Computed values

Calculations on the nonpolar orthorhombic Pbcn polymorph of HfO2 (clamped to the polar phase's (001) plane at -1% biaxial strain, in its own lowest orientation) with r²SCAN+rVV10 yield a mean Bader charge of Hf of 2.74 e and a mean Bader charge of O of -1.37 e.
With r²SCAN+rVV10, we obtain for non-polar orthorhombic (Pbcn) Hf0.5Zr0.5O2 (stress-free, one quasi-random Hf16Zr16O64 cell) a mean Bader charge of Hf of 2.74 e, a mean Bader charge of Zr of 2.71 e and a mean Bader charge of O of -1.36 e.